Calculated properties

* Ag9NTe3 (Pm-3m): DFT (PBEsol) formation energy from the elements 0.30 eV atom⁻¹
* CsMg<sub>2</sub>Cd<sub>2</sub>As<sub>3</sub> (cesium magnesium cadmium arsenide) (P-4m2, #115): r2SCAN meta-GGA formation energy from the elements -0.61 eV atom⁻¹
* Mn6AlGe (P-6m2): HSE06 hybrid DFT (remark: not the ground state) formation energy from the elements 0.00 eV atom⁻¹
* Ti<sub>4</sub>Co<sub>3</sub>IrAs<sub>4</sub> (titanium cobalt iridium arsenide) (P-43m, #215): r2SCAN meta-GGA formation energy from the elements -0.89 eV atom⁻¹
* Cs2LiVI6 (P-3m1): r2SCAN meta-GGA formation energy from the elements -1.43 eV atom⁻¹
* CuZnHgBSe<sub>4</sub> (I-4, #82): DFT (PBEsol) formation energy from the elements -0.27 eV atom⁻¹
* intermetallic Pt<sub>5</sub>Ag (P-62m, #189): DFT-LDA (remark: doubtful: it includes the strain energy of another functional's geometry) formation energy from the elements 0.09 eV atom⁻¹
* intermetallic HfTiRuNi (P4mm, #99): DFT (PBEsol) formation energy from the elements -0.55 eV atom⁻¹
* CaPbSn<sub>2</sub>O<sub>6</sub> (calcium lead tin oxide) (P4/mmm, #123): DFT (PBEsol) formation energy from the elements -1.80 eV atom⁻¹
* intermetallic Zn<sub>7</sub>Cu (Fmmm, #69): MACE-MPA-0 (machine-learned potential) formation energy from the elements -0.02 eV atom⁻¹
* Sc2Rh4PbAl (P4/mmm): DFT (PBEsol) formation energy from the elements -0.84 eV atom⁻¹
* Ag<sub>2</sub>LaYS<sub>4</sub> (silver lanthanum yttrium sulfide) (I-4m2, #119): revTPSS (remark: doubtful: it includes the strain energy of another functional's geometry) formation energy from the elements -1.30 eV atom⁻¹